Relaxed structures from a DFT study of interstitial O near the interface of SiO2 on Si(001)

They can include metastable forms and reference structures, such as a clean host or a free molecule. Learned potentials proposed many of the starting structures, and made any amorphous part.

A periodic cell (H6O87Si166), relaxed in r2SCAN:
259
Lattice="12.1738 0 0 0 12.1738 0 -0.3008 0.1299 29.8115" pbc="T T T"
O 5.98 6.07 0.127
Si 9.35 11.279 0.123
O 3.826 1.405 0.207
Si 2.462 8.952 0.386
Si 2.274 0.949 0.539
O 10.417 10.117 0.465
Si 4.482 5.571 0.648
Si 11.713 7.707 0.624
Si 7.112 10.572 0.644
Si 5.301 1.948 0.695
Si 11.914 3.917 0.731
Si 7.46 6.597 0.729
Si 9.568 3.292 0.902
O 9.881 0.312 1.045
Si 2.334 10.993 1.659
Si 3.518 7.356 1.827
Si 6.123 0.099 1.925
Si 7.207 8.593 1.948
Si 10.908 9.46 1.915
Si 1.121 2.445 1.957
Si 12.094 5.886 1.966
Si 4.816 3.747 2.075
Si 8.415 4.948 2.07
Si 9.667 1.411 2.24
Si 4.18 11.569 3.138
Si 5.326 8.015 3.249
Si 0.527 10.427 3.151
Si 2.922 3.144 3.324
Si 1.761 6.647 3.251
Si 9.049 9.102 3.332
Si 7.808 0.697 3.445
Si 6.636 4.276 3.427
Si 10.259 5.556 3.393
Si 11.593 1.789 3.459
Si 1.129 8.555 4.535
Si 3.55 1.219 4.563
Si 5.996 6.18 4.646
Si 4.756 9.812 4.628
Si 10.889 3.683 4.702
Si 2.366 4.925 4.721
Si 8.45 10.965 4.671
Si -0.036 12.109 4.721
Si 7.204 2.479 4.804
Si 9.662 7.348 4.759
Si 1.79 0.602 6.021
Si 5.334 1.825 6.029
Si 4.206 5.527 6.04
Si 11.534 7.968 6.018
Si 2.936 9.154 5.969
Si 6.603 10.365 6.01
Si 10.274 11.551 6.044
Si 9.074 3.069 6.08
Si 0.533 4.303 6.054
Si 7.811 6.732 6.055
Si 9.683 1.221 7.394
Si 1.156 2.447 7.37
Si 4.783 3.671 7.381
Si 8.44 4.899 7.411
Si -0.062 6.132 7.393
Si 3.575 7.351 7.378
Si 7.213 8.552 7.405
Si 10.889 9.749 7.417
Si 2.368 10.957 7.383
Si 5.995 12.185 7.381
Si 7.838 0.623 8.728
Si 11.508 1.842 8.741
Si 2.97 3.065 8.742
Si 10.283 5.51 8.748
Si 1.766 6.715 8.75
Si 4.186 11.555 8.749
Si 6.612 4.26 8.753
Si 5.401 7.927 8.765
Si 9.053 9.128 8.766
Si 0.542 10.378 8.757
Si 3.58 1.229 10.089
Si 7.25 2.443 10.104
Si 10.912 3.676 10.101
Si 2.386 4.884 10.113
Si 6.001 6.079 10.128
Si 9.649 7.29 10.133
Si 1.136 8.534 10.095
Si 4.802 9.749 10.12
Si 8.445 10.978 10.092
Si -0.063 12.209 10.114
Si 5.417 1.818 11.439
Si 2.966 9.117 11.443
Si 10.269 11.595 11.446
Si 1.764 0.637 11.473
Si 9.08 3.08 11.459
Si 0.582 4.253 11.47
Si 4.19 5.473 11.516
Si 7.83 6.658 11.506
Si 11.492 7.904 11.457
Si 6.631 10.374 11.466
Si 9.687 1.262 12.805
Si 4.836 3.609 12.836
Si -0.019 6.076 12.807
Si 3.554 7.324 12.85
Si 7.214 8.526 12.794
Si 10.846 9.742 12.768
Si 2.354 10.942 12.766
Si 6.018 12.2 12.833
Si 1.201 2.451 12.883
Si 8.467 4.841 12.911
Si 9.019 9.161 14.135
Si 0.521 10.298 14.08
Si 4.162 11.526 14.135
Si 7.853 0.717 14.171
Si 11.505 1.845 14.188
Si 10.375 5.478 14.186
Si 1.76 6.663 14.238
Si 5.396 7.955 14.165
Si 3.08 2.969 14.262
Si 6.606 4.194 14.273
Si 8.398 11.033 15.448
Si -0.084 12.113 15.422
Si 6.01 6.134 15.476
Si 9.763 7.367 15.458
Si 1.084 8.521 15.537
Si 3.611 1.074 15.631
Si 10.925 3.643 15.601
Si 2.539 4.843 15.565
Si 4.799 9.758 15.556
Si 7.171 2.364 15.759
Si 7.971 6.563 16.656
Si 10.31 11.384 16.743
Si 1.791 0.079 16.809
Si 0.699 4.238 16.844
Si 2.849 9.33 16.814
Si 6.465 10.906 16.785
Si 8.913 3.522 16.899
Si 11.318 8.42 16.903
Si 5.553 1.025 17.014
Si 4.329 5.539 16.981
O 8.321 5.036 17.139
O 10.77 9.905 17.286
O 2.338 10.797 17.33
O 0.349 5.724 17.413
H 4.818 4.323 17.699
H 10.07 0.098 17.912
O 7.867 7.596 17.915
O 1.277 0.747 18.205
O 1.043 3.336 18.168
O 3.067 8.386 18.151
O 6.918 10.142 18.181
O 9.271 3.092 18.442
O 11.513 7.794 18.405
Si 4.159 7.26 18.612
Si 11.808 6.25 18.756
Si 7.038 8.649 18.809
O 5.538 8.066 18.922
Si 1.587 2.087 19.039
O 10.428 5.457 18.979
Si 4.614 1.345 19.218
O 3.199 2.183 19.239
Si 9.701 4.157 19.601
O 4.328 12.022 19.837
O 0.661 6.024 19.985
O 3.768 6.601 20.047
O 5.618 2.146 20.212
O 7.829 8.783 20.211
O 0.788 1.98 20.445
O 8.43 4.668 20.428
O 10.773 3.427 20.53
H 2.061 11.132 20.569
O 6.102 5.743 20.823
O 10.588 0.87 21.119
O 7.982 1.43 21.086
O 8.759 11.109 21.129
Si 3.404 11.442 21.062
Si 11.541 2.19 21.191
H 2.048 8.5 21.237
O 11.371 7.474 21.345
Si 4.699 6.359 21.356
Si 0.676 6.72 21.443
Si 6.555 2.043 21.528
Si 7.307 4.95 21.534
Si 8.033 9.717 21.515
Si 9.117 0.42 21.643
O 4.008 10.086 21.716
O 1.909 7.705 21.756
O 6.777 3.531 22.122
O 5.039 7.734 22.134
O 6.568 9.964 22.139
O 3.325 0.403 22.212
O 4.008 5.253 22.31
O 11.554 8.49 22.385
Si 5.153 9.29 22.534
O 0.699 5.614 22.609
O 8.936 8.997 22.637
O 5.841 1.124 22.668
O 11.776 2.608 22.738
O 7.828 5.868 22.769
Si 4.311 1.177 23.227
O 3.852 2.719 23.205
O 9.989 4.557 23.197
O 9.045 0.506 23.26
Si 10.252 8.475 23.384
Si 3.864 4.275 23.586
Si 9.023 5.682 23.841
Si 11.001 3.485 23.861
O 9.878 7.045 24.035
Si 1.034 5.332 24.163
O 5.017 9.451 24.151
O 2.455 4.601 24.297
O 11.288 0.241 24.528
O 10.925 9.462 24.461
Si 9.827 0.92 24.602
O 4.21 0.468 24.687
O -0.088 4.305 24.74
O 5.045 4.533 24.673
O 10.07 2.511 24.755
O 1.043 6.714 24.987
O 1.662 11.987 25.045
O 4.849 7.079 25.08
O 8.461 5.191 25.27
Si 5.461 8.536 25.418
O 7.087 8.556 25.631
Si 0.195 12.212 25.695
Si 3.074 0.126 25.791
Si 4.971 5.658 25.835
O 9.003 0.41 25.876
Si 11.092 9.505 26.071
Si 1.111 7.432 26.434
O 2.271 8.565 26.422
O 9.555 9.441 26.534
O 11.879 10.868 26.498
O 0.309 1.419 26.577
O 2.911 1.432 26.744
Si 7.784 5.133 26.731
O 6.311 5.79 26.714
O 11.883 8.216 26.663
O 3.708 5.321 26.765
O 4.821 8.987 26.841
Si 7.974 9.293 26.785
O 3.336 11.037 26.761
O 7.368 10.791 26.912
O 7.49 3.615 27.188
Si 3.328 9.49 27.227
Si 8.227 12.133 27.2
Si 1.567 1.996 27.465
O 1.403 6.267 27.545
O 1.774 3.613 27.602
O 7.234 1.105 27.728
Si 2.495 5.072 27.793
O 8.741 5.942 27.76
O 7.926 8.451 28.163
Si 7.282 2.572 28.398
O 9.284 11.809 28.38
Si 8.689 7.171 28.845
O 3.009 9.346 28.81
O 1.274 1.274 28.888
H -0.16 4.271 29.131
O 5.892 2.67 29.243
H 6.006 10.494 29.224
O 3.156 5.209 29.268
O 10.23 7.5 29.313
O 8.56 2.806 29.354
O 0.659 8.47 29.805

A periodic cell (H6O87Si166), relaxed in r2SCAN:
259
Lattice="12.1738 0 0 0 12.1738 0 -0.3008 0.1299 29.8115" pbc="T T T"
O 5.971 6.073 0.106
Si 9.349 11.255 0.115
O 3.811 1.392 0.211
Si 2.461 8.951 0.396
Si 2.259 0.934 0.54
O 10.418 10.104 0.481
Si 4.477 5.558 0.629
Si 11.717 7.69 0.616
Si 7.108 10.567 0.638
Si 5.287 1.927 0.704
Si 11.907 3.914 0.733
Si 7.455 6.616 0.689
Si 9.56 3.292 0.895
O 9.867 0.319 1.004
Si 2.324 10.986 1.673
Si 3.515 7.344 1.821
Si 6.113 0.085 1.929
Si 7.202 8.591 1.941
Si 10.908 9.438 1.922
Si 1.116 2.44 1.953
Si 8.412 4.966 2.044
Si 12.096 5.88 1.971
Si 4.815 3.744 2.068
Si 9.66 1.401 2.218
Si 4.173 11.564 3.146
Si 5.322 8.012 3.244
Si 0.519 10.42 3.162
Si 2.919 3.146 3.319
Si 1.761 6.646 3.255
Si 9.043 9.097 3.333
Si 7.806 0.693 3.437
Si 11.582 1.785 3.449
Si 6.638 4.286 3.412
Si 10.251 5.56 3.387
Si 1.129 8.554 4.543
Si 3.549 1.224 4.564
Si 5.995 6.183 4.645
Si 4.753 9.809 4.631
Si 10.882 3.684 4.693
Si 2.366 4.925 4.722
Si 8.447 10.965 4.672
Si -0.043 12.113 4.723
Si 7.207 2.485 4.791
Si 9.658 7.348 4.763
Si 1.786 0.612 6.02
Si 5.336 1.836 6.024
Si 0.526 4.309 6.049
Si 4.205 5.533 6.041
Si 11.529 7.975 6.022
Si 2.935 9.159 5.976
Si 6.6 10.371 6.013
Si 10.268 11.559 6.048
Si 9.07 3.077 6.078
Si 7.806 6.739 6.061
Si 9.679 1.234 7.398
Si 1.153 2.458 7.37
Si 4.784 3.681 7.383
Si 8.437 4.907 7.415
Si -0.064 6.139 7.394
Si 3.576 7.359 7.383
Si 7.213 8.564 7.412
Si 10.887 9.759 7.422
Si 2.365 10.97 7.385
Si 5.993 12.198 7.381
Si 7.833 0.642 8.734
Si 11.506 1.858 8.744
Si 2.967 3.081 8.743
Si 6.61 4.275 8.76
Si 10.28 5.524 8.751
Si 1.764 6.728 8.753
Si 5.4 7.942 8.773
Si 9.051 9.148 8.776
Si 0.54 10.396 8.762
Si 4.182 11.574 8.752
Si -0.063 0.056 10.121
Si 3.576 1.249 10.096
Si 7.247 2.462 10.117
Si 10.913 3.694 10.106
Si 2.388 4.901 10.118
Si 6.001 6.095 10.137
Si 9.649 7.307 10.137
Si 1.138 8.552 10.098
Si 4.8 9.769 10.124
Si 8.447 11.004 10.104
Si 1.761 0.66 11.483
Si 5.408 1.847 11.452
Si 9.081 3.104 11.467
Si 0.582 4.278 11.476
Si 4.188 5.493 11.528
Si 7.831 6.679 11.514
Si 11.492 7.928 11.458
Si 2.965 9.136 11.45
Si 6.627 10.403 11.47
Si 10.27 11.632 11.463
Si 6.014 0.057 12.842
Si 9.697 1.305 12.833
Si -0.017 6.106 12.811
Si 7.209 8.553 12.792
Si 10.846 9.769 12.768
Si 2.353 10.963 12.774
Si 1.205 2.482 12.893
Si 4.832 3.637 12.861
Si 8.473 4.862 12.922
Si 3.554 7.346 12.863
Si 9.012 9.197 14.128
Si 0.515 10.327 14.085
Si 4.161 11.551 14.146
Si 7.848 0.756 14.18
Si 11.518 1.911 14.221
Si 10.38 5.517 14.196
Si 5.4 7.979 14.172
Si 3.069 3.004 14.289
Si 6.617 4.217 14.287
Si 1.753 6.694 14.253
Si 8.391 11.066 15.442
Si -0.083 12.153 15.417
Si 6.03 6.162 15.482
Si 9.75 7.408 15.452
Si 3.607 1.099 15.645
Si 2.524 4.883 15.597
Si 1.073 8.552 15.553
Si 4.801 9.78 15.565
Si 10.963 3.725 15.652
Si 7.184 2.397 15.787
Si 7.981 6.6 16.678
Si 10.301 11.441 16.728
Si 1.783 0.1 16.816
Si 2.848 9.355 16.82
Si 6.472 10.921 16.794
Si 8.941 3.571 16.916
Si 11.288 8.47 16.899
Si 5.557 1.032 17.02
Si 0.724 4.327 16.961
Si 4.343 5.567 16.97
O 8.35 5.082 17.174
O 10.758 9.962 17.264
O 2.339 10.822 17.337
O 0.478 5.789 17.638
H 4.82 4.351 17.697
H 10.056 0.157 17.894
O 7.884 7.63 17.941
O 3.074 8.405 18.149
O 1.243 0.759 18.207
O 1.068 3.349 18.229
O 6.939 10.171 18.195
O 9.335 3.136 18.447
O 11.417 7.864 18.409
Si 4.174 7.282 18.593
Si 7.047 8.68 18.832
Si 11.821 6.387 18.889
O 5.543 8.101 18.918
Si 1.588 2.071 19.069
O 10.498 5.497 19.089
Si 4.61 1.284 19.225
O 3.201 2.129 19.261
Si 9.752 4.173 19.633
O 4.319 11.954 19.835
O 3.795 6.581 20.008
O 5.615 2.076 20.218
O 0.595 6.438 20.183
O 7.811 8.805 20.253
O 8.461 4.652 20.444
O 0.809 1.953 20.486
O 10.805 3.408 20.551
H 2.014 11.155 20.57
O 6.114 5.7 20.755
O 7.996 1.399 21.056
Si 3.374 11.386 21.052
O 10.608 0.857 21.168
Si 11.562 2.177 21.229
O 8.788 11.089 21.203
Si 4.726 6.335 21.318
Si 6.569 1.997 21.52
Si 7.296 4.912 21.506
Si 7.959 9.749 21.56
Si 9.128 0.42 21.67
Si 0.903 6.991 21.658
H 2.612 8.438 21.707
O 3.897 9.966 21.68
O 10.811 8.084 21.791
O 2.379 7.546 22
O 0.063 8.376 21.955
O 6.775 3.492 22.093
O 5.147 7.707 22.08
O 6.456 10.073 22.058
O 3.378 0.312 22.236
O 4.071 5.205 22.269
Si 5.126 9.265 22.492
O 5.882 1.082 22.678
O 0.596 5.766 22.659
O 11.79 2.625 22.77
O 7.767 5.822 22.763
O 8.7 9.026 22.804
Si 4.351 1.131 23.228
O 3.878 2.669 23.162
O 9.943 4.528 23.214
O 9.012 0.57 23.279
Si 10.097 8.365 23.263
Si 3.864 4.229 23.534
Si 10.994 3.498 23.881
Si 8.94 5.625 23.854
O 9.749 7.007 24.071
O 4.979 9.408 24.108
O 2.413 4.535 24.161
Si 1.03 5.341 24.159
O 11.073 9.24 24.212
O 11.281 0.237 24.464
Si 9.834 0.938 24.611
O 4.243 0.458 24.706
O -0.108 4.345 24.75
O 4.995 4.495 24.67
O 10.102 2.519 24.804
O 1.162 6.678 25.033
O 1.684 11.995 24.976
O 4.787 7.046 25.074
O 8.366 5.118 25.267
Si 5.406 8.504 25.391
O 7.028 8.506 25.596
Si 0.203 12.161 25.612
Si 3.072 0.123 25.774
Si 4.904 5.623 25.826
Si 11.104 9.401 25.838
O 9.037 0.421 25.894
O 9.531 9.432 26.188
O 11.895 10.753 26.297
Si 1.087 7.4 26.47
O 2.206 8.569 26.5
O 0.294 1.323 26.569
O 11.816 8.137 26.574
O 2.889 1.428 26.726
Si 7.712 5.091 26.737
O 3.616 5.287 26.725
O 6.234 5.746 26.727
Si 7.999 9.274 26.653
O 4.775 8.983 26.808
O 7.39 10.765 26.833
O 3.292 11.036 26.759
O 7.433 3.571 27.191
Si 3.3 9.496 27.243
Si 8.242 12.096 27.187
Si 1.534 1.952 27.455
O 1.716 3.576 27.604
O 1.348 6.243 27.598
O 8.69 5.904 27.748
O 7.253 1.053 27.756
Si 2.442 5.036 27.798
O 8.07 8.475 28.055
Si 7.273 2.531 28.407
O 9.293 11.723 28.358
Si 8.704 7.166 28.798
O 3.029 9.369 28.837
O 1.26 1.236 28.885
H -0.169 4.276 29.133
H 6.015 10.483 29.209
O 5.884 2.624 29.251
O 8.555 2.808 29.345
O 3.154 5.174 29.251
O 10.243 7.453 29.303
O 0.66 8.467 29.799

A periodic cell (H6O87Si166), relaxed in r2SCAN:
259
Lattice="12.1738 0 0 0 12.1738 0 -0.3008 0.1299 29.8115" pbc="T T T"
O 0.964 8.338 0.01
O 5.977 6.076 0.118
Si 9.363 11.26 0.114
O 3.812 1.401 0.215
Si 2.46 8.953 0.419
O 10.429 10.105 0.478
Si 2.263 0.936 0.552
Si 11.723 7.687 0.635
Si 7.121 10.574 0.637
Si 5.289 1.936 0.705
Si 11.914 3.92 0.735
Si 4.489 5.56 0.655
Si 7.462 6.622 0.695
Si 9.567 3.297 0.898
O 9.886 0.321 1.006
Si 2.33 10.992 1.686
Si 3.524 7.35 1.836
Si 6.121 0.092 1.925
Si 7.21 8.6 1.943
Si 10.914 9.446 1.924
Si 1.126 2.451 1.956
Si 8.426 4.975 2.048
Si 12.111 5.88 1.984
Si 4.83 3.746 2.083
Si 9.672 1.406 2.217
Si 4.184 11.572 3.147
Si 5.333 8.022 3.249
Si 0.523 10.428 3.167
Si 2.928 3.155 3.323
Si 1.772 6.652 3.266
Si 9.05 9.106 3.333
Si 7.815 0.701 3.43
Si 11.592 1.794 3.449
Si 6.655 4.295 3.416
Si 10.263 5.567 3.392
Si 1.137 8.563 4.547
Si 3.559 1.233 4.56
Si 6.009 6.192 4.645
Si 4.763 9.819 4.633
Si 10.898 3.691 4.694
Si 2.381 4.933 4.729
Si 8.454 10.976 4.667
Si -0.036 12.124 4.722
Si 7.226 2.496 4.786
Si 9.671 7.359 4.762
Si 1.795 0.622 6.013
Si 5.351 1.853 6.009
Si 0.542 4.318 6.05
Si 4.221 5.546 6.043
Si 11.539 7.986 6.025
Si 2.943 9.172 5.976
Si 6.609 10.384 6.009
Si 10.273 11.572 6.043
Si 9.088 3.085 6.073
Si 7.82 6.748 6.057
Si 6.008 0.048 7.364
Si 9.688 1.245 7.395
Si 1.171 2.467 7.367
Si 4.802 3.69 7.376
Si 8.459 4.915 7.406
Si -0.049 6.148 7.392
Si 3.587 7.372 7.381
Si 7.225 8.574 7.402
Si 10.895 9.777 7.417
Si 2.375 10.986 7.38
Si 7.839 0.658 8.728
Si 11.52 1.867 8.732
Si 2.988 3.09 8.737
Si 6.634 4.278 8.745
Si 10.298 5.53 8.747
Si 4.197 11.614 8.729
Si 1.776 6.739 8.75
Si 5.412 7.96 8.764
Si 9.059 9.159 8.766
Si 0.547 10.417 8.756
Si -0.047 0.079 10.121
Si 3.593 1.268 10.105
Si 7.247 2.47 10.12
Si 10.922 3.691 10.098
Si 2.4 4.905 10.108
Si 6.025 6.101 10.106
Si 9.671 7.321 10.123
Si 1.148 8.572 10.082
Si 4.828 9.82 10.083
Si 8.456 11.018 10.088
Si 2.989 9.211 11.385
Si 10.279 11.637 11.441
Si 1.772 0.694 11.494
Si 5.414 1.868 11.479
Si 9.091 3.089 11.458
Si 0.593 4.266 11.463
Si 4.217 5.499 11.492
Si 7.849 6.688 11.483
Si 11.509 7.942 11.453
Si 6.635 10.441 11.458
Si 3.637 7.422 12.725
Si 7.241 8.579 12.741
Si 9.688 1.28 12.831
Si 0.016 6.101 12.777
Si 10.876 9.796 12.759
Si 2.371 10.996 12.766
Si 6.034 0.077 12.874
Si 1.2 2.498 12.931
Si 4.805 3.661 12.887
Si 8.474 4.86 12.88
Si 10.387 5.494 14.138
Si 1.869 6.768 14.071
Si 5.438 8.014 14.105
Si 9.022 9.233 14.087
Si 0.544 10.352 14.088
Si 7.874 0.753 14.241
Si 11.501 1.846 14.226
Si 4.16 11.588 14.156
Si 6.623 4.229 14.272
Si 3.036 3.059 14.368
Si 9.757 7.404 15.332
Si 6.07 6.209 15.422
Si 1.144 8.516 15.45
Si 2.663 5.115 15.537
Si 4.836 9.787 15.516
Si 8.414 11.041 15.507
Si -0.077 12.124 15.496
Si 10.811 3.651 15.574
Si 3.57 1.108 15.689
Si 7.142 2.419 15.817
O 1.337 5.139 16.505
Si 7.997 6.678 16.602
Si 11.362 8.308 16.749
Si 2.912 9.267 16.749
Si 6.446 10.942 16.813
Si 10.356 11.275 16.802
Si 8.863 3.632 16.931
Si 1.804 12.188 16.895
Si 5.523 1.06 17.044
Si 4.467 5.6 16.986
Si 0.302 4.093 17.145
O 8.357 5.179 17.152
O 10.864 9.777 17.268
O 2.395 10.717 17.264
H 4.92 4.315 17.603
O 1.13 2.852 17.762
O 7.851 7.746 17.823
H 10.128 12.088 18.026
O 11.521 7.452 18.114
O 3.138 8.348 18.094
O 6.82 10.198 18.241
O 1.369 0.447 18.419
O 11.885 4.834 18.427
O 9.312 3.296 18.466
Si 4.2 7.255 18.668
Si 7.034 8.7 18.831
Si 1.558 1.927 19.02
O 5.574 8.043 19.048
Si 11.48 6.218 19.126
Si 4.578 1.352 19.255
O 3.144 2.157 19.302
O 9.979 5.841 19.611
Si 9.511 4.278 19.76
O 4.321 12.019 19.857
O 3.668 6.659 20.092
O 7.896 8.812 20.192
O 0.644 2.088 20.343
O 5.561 2.167 20.252
O 0.384 6.515 20.273
O 8.104 4.392 20.498
O 10.627 3.528 20.628
H 2.102 10.988 20.572
O 5.925 5.671 20.9
O 10.505 0.935 21.122
O 8.656 11.174 21.093
Si 3.416 11.395 21.071
O 7.914 1.5 21.159
Si 11.441 2.271 21.179
Si 4.551 6.347 21.424
H 2.058 8.614 21.498
Si 8.094 9.716 21.521
Si 6.456 2.03 21.595
Si 7.097 4.865 21.64
Si 9.044 0.459 21.655
O 4.112 10.092 21.728
Si 0.525 6.984 21.801
O 11.33 7.776 22.123
O 1.844 7.877 22.074
O 3.234 0.351 22.22
O 4.956 7.692 22.215
O 6.656 9.797 22.243
O 6.552 3.485 22.305
O 3.827 5.249 22.366
O 9.158 9.11 22.56
Si 5.18 9.242 22.587
O 5.754 1.018 22.657
O 11.745 2.656 22.727
O 0.661 5.67 22.727
O 7.713 5.823 22.791
Si 4.234 1.121 23.231
O 3.801 2.671 23.204
O 9.934 4.596 23.21
O 8.991 0.463 23.273
Si 10.345 8.301 23.273
Si 3.768 4.222 23.615
Si 10.937 3.504 23.855
Si 8.914 5.667 23.866
O 9.681 7.068 24.096
O 4.985 9.438 24.192
Si 0.985 5.28 24.256
O 11.23 9.193 24.302
O 2.359 4.465 24.36
O 11.251 0.244 24.5
Si 9.787 0.914 24.593
O 4.17 0.429 24.698
O 9.998 2.509 24.71
O 4.956 4.513 24.687
O -0.181 4.287 24.797
O 1.633 11.988 25.009
O 1.053 6.641 25.107
O 4.785 7.059 25.127
O 8.366 5.13 25.279
Si 5.413 8.51 25.453
O 7.038 8.491 25.629
Si 0.162 12.179 25.658
Si 3.028 12.273 25.793
O 8.995 0.439 25.895
Si 4.898 5.628 25.86
Si 11.133 9.407 25.912
O 9.542 9.44 26.168
O 11.869 10.787 26.379
Si 1.071 7.385 26.537
O 2.226 8.52 26.52
O 0.268 1.353 26.595
O 2.868 1.404 26.748
Si 7.717 5.084 26.749
O 6.237 5.729 26.748
O 11.828 8.164 26.705
Si 8.021 9.271 26.663
O 3.625 5.301 26.782
O 3.266 11.008 26.763
O 4.788 8.98 26.875
O 7.395 10.755 26.851
O 7.448 3.557 27.189
Si 8.232 12.096 27.199
Si 3.296 9.475 27.267
Si 1.523 1.951 27.477
O 1.726 3.57 27.635
O 1.348 6.231 27.662
O 7.24 1.043 27.785
Si 2.448 5.028 27.843
O 8.694 5.893 27.765
O 8.113 8.479 28.068
Si 7.273 2.53 28.415
O 9.302 11.733 28.357
Si 8.716 7.158 28.81
O 1.251 1.227 28.904
O 3.017 9.369 28.859
H -0.165 4.289 29.137
H 6.028 10.486 29.21
O 5.882 2.642 29.253
O 3.157 5.154 29.297
O 10.253 7.433 29.326
O 8.554 2.81 29.354
